{"compound": "MoSi2", "space_group": "#139", "system": "freestanding [100]-oriented nanowire, 1.65 nm in diameter,, 51 atoms per unit cell, composition Mo17Si34", "method": "PBEsol on rescaled r²SCAN geometries", "remark": "functionals differ widely on its moments; its moments gain little, and may vanish with more k-points", "largest atomic magnetic moment [μB]": 0.00}
{"compound": "CoSi", "space_group": "#198", "system": "free-standing (110) slab, 1.24 nm thick,, 24 layers of atoms, both sides ending in Si and cut 0.58 Å out from the next Co/Si plane", "method": "r²SCAN", "remark": "magnetic here, unlike the bulk, perhaps spuriously; functionals differ widely on its moments", "largest atomic magnetic moment [μB]": 1.03, "lowest atomic magnetic moment (negative if opposed to the largest) [μB]": -0.06, "net sum of the atomic magnetic moments (per 32-atom cell) [μB]": 5.06}
{"compound": "RuSi", "space_group": "#221", "system": "free-standing (100) slab, 0.73 nm thick,, 5 atomic planes, top and bottom surfaces terminated by silicon", "method": "r²SCAN", "remark": "magnetic here, unlike the bulk, perhaps spuriously", "largest atomic magnetic moment [μB]": 0.17, "lowest atomic magnetic moment (negative if opposed to the largest) [μB]": 0.00, "net sum of the atomic magnetic moments (per 5-atom cell) [μB]": 0.66}
{"compound": "Os", "space_group": "#194", "system": "freestanding [2-1-10]-oriented nanowire, 1.23 nm in diameter,, 23 atoms per unit cell", "method": "RPBE on rescaled r²SCAN geometries", "remark": "functionals differ widely on its moments; its moments gain little, and may vanish with more k-points", "largest atomic magnetic moment [μB]": 0.00}
{"compound": "Rh", "space_group": "#225", "system": "free-standing (110) slab, 0.4 nm thick,, 3-layer slab", "method": "r²SCAN", "remark": "magnetic here, unlike the bulk, perhaps spuriously; functionals differ widely on its moments", "largest atomic magnetic moment [μB]": 0.38, "lowest atomic magnetic moment (negative if opposed to the largest) [μB]": 0.22, "net sum of the atomic magnetic moments (per 3-atom cell) [μB]": 0.82}
{"compound": "RuAl", "space_group": "#221", "system": "freestanding [111]-oriented nanowire, 0.96 nm in diameter,, 28 atoms per unit cell, composition Al14Ru14", "method": "r²SCAN", "remark": "magnetic here, unlike the bulk, perhaps spuriously; functionals differ widely on its moments", "largest atomic magnetic moment [μB]": 0.70, "lowest atomic magnetic moment (negative if opposed to the largest) [μB]": -0.02, "net sum of the atomic magnetic moments (per 28-atom cell) [μB]": 5.12}
{"compound": "RhAl", "space_group": "#221", "system": "free-standing (100) slab, 1.04 nm thick,, 7 atomic planes, top and bottom surfaces terminated by aluminum", "method": "PBEsol on rescaled r²SCAN geometries", "remark": "the relaxation wasn't fully converged; functionals differ widely on its moments", "largest atomic magnetic moment [μB]": 0.05, "lowest atomic magnetic moment (negative if opposed to the largest) [μB]": 0.00, "net sum of the atomic magnetic moments (per 7-atom cell) [μB]": 0.16}
{"compound": "Co", "space_group": "#194", "system": "(0001) cleavage through a layer of interstitial N, 4.78 N atoms/nm² (1 per 4 primitive surface cells), charge-neutral supercell, cleaved between atomic layers 1.98 Å apart", "method": "GGA-PBEsol", "largest atomic magnetic moment (at a rigid opening of 0.25 Å) [μB]": 1.80, "largest atomic magnetic moment (at a rigid opening of 0.45 Å) [μB]": 1.81, "largest atomic magnetic moment (at a rigid opening of 0.49 Å) [μB]": 1.81, "largest atomic magnetic moment (at a rigid opening of 0.65 Å) [μB]": 1.82, "largest atomic magnetic moment (at a rigid opening of 0.9 Å) [μB]": 1.83, "largest atomic magnetic moment (at a rigid opening of 1.4 Å) [μB]": 1.85}
{"compound": "Nb", "space_group": "#229", "system": "freestanding [110]-oriented nanowire, 1.09 nm in diameter,, 24 atoms per unit cell", "method": "RPBE on rescaled r²SCAN geometries", "remark": "functionals differ widely on its moments", "largest atomic magnetic moment [μB]": 0.00}
{"compound": "TiSi2", "space_group": "#63", "system": "freestanding [001]-oriented nanowire, 0.55 nm in diameter,, 6 atoms per unit cell, composition Ti2Si4", "method": "r²SCAN", "remark": "magnetic here, unlike the bulk, perhaps spuriously", "largest atomic magnetic moment [μB]": 0.71, "lowest atomic magnetic moment (negative if opposed to the largest) [μB]": -0.03, "net sum of the atomic magnetic moments (per 6-atom cell) [μB]": 1.30}
{"compound": "WC", "space_group": "#187", "system": "free-standing (10-10) slab, 0.76 nm thick,, C-terminated upper face, dissimilar lower face, 6 atomic layers", "method": "r²SCAN", "remark": "a lower magnetic state may have been missed; magnetic here, unlike the bulk, perhaps spuriously; functionals differ widely on its moments", "largest atomic magnetic moment [μB]": 0.21, "lowest atomic magnetic moment (negative if opposed to the largest) [μB]": -0.04, "net sum of the atomic magnetic moments (per 6-atom cell) [μB]": 0.31}
{"compound": "Ru", "space_group": "#194", "system": "free-standing (10-10) slab, 1.17 nm thick,, 10-atomic-layer slab, Ru-terminated on both sides with an unrelaxed first interlayer spacing of 0.78 Å", "method": "RPBE on rescaled r²SCAN geometries", "remark": "functionals differ widely on its moments", "largest atomic magnetic moment [μB]": 0.28, "lowest atomic magnetic moment (negative if opposed to the largest) [μB]": 0.01, "net sum of the atomic magnetic moments (per 10-atom cell) [μB]": 0.72}
{"compound": "TiAl3", "space_group": "I4/mmm", "system": "cleavage on the (001) plane, D022 structure, cut between atomic planes 2.14 Å apart, with Al outermost on one side and Ti and Al on the other", "method": "r²SCAN", "remark": "r2SCAN probably overstates the clean faces' magnetism", "largest atomic magnetic moment (at a rigid opening of 1.9 Å) [μB]": 0.52, "largest atomic magnetic moment (at a rigid opening of 2.6 Å) [μB]": 0.82, "largest atomic magnetic moment (at a rigid opening of 3.6 Å) [μB]": 0.88, "largest atomic magnetic moment (rigidly separated, far apart) [μB]": 0.89}
{"compound": "NbAs", "space_group": "#109", "system": "free-standing (001) slab, 1.18 nm thick,, Nb-terminated upper face, dissimilar lower face, 8 atomic layers", "method": "r²SCAN", "remark": "magnetic here, unlike the bulk, perhaps spuriously", "largest atomic magnetic moment [μB]": 1.23, "lowest atomic magnetic moment (negative if opposed to the largest) [μB]": -0.05, "net sum of the atomic magnetic moments (per 8-atom cell) [μB]": 1.24}
{"compound": "ZrN", "space_group": "#225", "system": "freestanding [110]-oriented nanowire, 0.61 nm in diameter,, 8 atoms per unit cell, composition Zr4N4", "method": "RPBE on rescaled r²SCAN geometries", "largest atomic magnetic moment [μB]": 0.37, "lowest atomic magnetic moment (negative if opposed to the largest) [μB]": -0.37, "net sum of the atomic magnetic moments (per 8-atom cell) [μB]": 0.00}
{"compound": "CoAl", "space_group": "#221", "system": "free-standing (110) slab, 0.2 nm thick,, thickness of 1 atomic plane", "method": "r²SCAN on rescaled PBEsol geometries", "largest atomic magnetic moment [μB]": 1.77, "lowest atomic magnetic moment (negative if opposed to the largest) [μB]": -0.03, "net sum of the atomic magnetic moments (per 2-atom cell) [μB]": 1.74}
{"compound": "TiN", "space_group": "Fm-3m", "system": "free-standing 0.21 nm thick (100) film, 1 atomic layer", "method": "PBEsol on rescaled r²SCAN geometries", "largest atomic magnetic moment [μB]": 0.70, "lowest atomic magnetic moment (negative if opposed to the largest) [μB]": -0.08, "net sum of the atomic magnetic moments (per 2-atom cell) [μB]": 0.62}
{"compound": "WSi2", "space_group": "#139", "system": "freestanding [110]-oriented nanowire, 0.58 nm in diameter,, 9 atoms per unit cell, composition W3Si6", "method": "RPBE on rescaled r²SCAN geometries", "remark": "partly reconstructed from the ideal cut", "largest atomic magnetic moment [μB]": 0.33, "lowest atomic magnetic moment (negative if opposed to the largest) [μB]": 0.00, "net sum of the atomic magnetic moments (per 9-atom cell) [μB]": 0.85}
{"compound": "IrAl", "space_group": "#221", "system": "freestanding [110]-oriented nanowire, 1.53 nm in diameter,, 58 atoms per unit cell, composition Al29Ir29", "method": "RPBE on rescaled r²SCAN geometries", "remark": "functionals differ widely on its moments; its moments gain little, and may vanish with more k-points", "largest atomic magnetic moment [μB]": 0.00}
{"compound": "Ir", "space_group": "#225", "system": "free-standing (110) slab, 0.68 nm thick,, 5 atomic planes, ordered array of 9.5 H adatoms per nm² on the upper surface", "method": "PBEsol on rescaled r²SCAN geometries", "remark": "functionals differ widely on its moments", "largest atomic magnetic moment [μB]": 0.00}
{"compound": "TaN", "space_group": "P-6m2", "system": "free-standing 1.14 nm diameter [2-1-10] nanowire, 28 atoms per repeat, as Ta14N14", "method": "PBEsol on rescaled r²SCAN geometries", "largest atomic magnetic moment [μB]": 0.41, "lowest atomic magnetic moment (negative if opposed to the largest) [μB]": -0.32, "net sum of the atomic magnetic moments (per 28-atom cell) [μB]": 0.13}
{"compound": "Fe", "space_group": "#229", "system": "cleavage along the (110) plane, fracture between adjacent planes of atoms initially 1.97 Å apart", "method": "GGA-PBEsol", "largest atomic magnetic moment (at a rigid opening of 0.15 Å) [μB]": 2.19, "largest atomic magnetic moment (at a rigid opening of 0.3 Å) [μB]": 2.26, "largest atomic magnetic moment (at a rigid opening of 0.45 Å) [μB]": 2.32, "largest atomic magnetic moment (at a rigid opening of 0.6 Å) [μB]": 2.35, "largest atomic magnetic moment (at a rigid opening of 0.8 Å) [μB]": 2.39, "largest atomic magnetic moment (at a rigid opening of 1.05 Å) [μB]": 2.42}
{"compound": "MgAl2O4", "space_group": "#227", "system": "cleavage along the (311) plane, spinel structure, a cut that shares one atomic plane's atoms between the two sides, with O outermost on both sides", "method": "r²SCAN", "remark": "this cut was chosen for its relaxed work, and a flat one may break fewer bonds", "largest atomic magnetic moment (at a rigid opening of 3.6 Å) [μB]": 0.24}
{"compound": "Al3Sc", "space_group": "#221", "system": "freestanding [100]-oriented nanowire, 0.46 nm in diameter,, 4 atoms per unit cell, composition Al3Sc", "method": "PBEsol on rescaled r²SCAN geometries", "largest atomic magnetic moment [μB]": 0.23, "lowest atomic magnetic moment (negative if opposed to the largest) [μB]": 0.00, "net sum of the atomic magnetic moments (per 4-atom cell) [μB]": 0.32}